| formula | space group | system | method | calculated electronic band gap [eV] |
|---|---|---|---|---|
| Cu6InSn | P4/mmm | 1 + 1 superlattice | vdW-DF3-opt1 | 0.00 |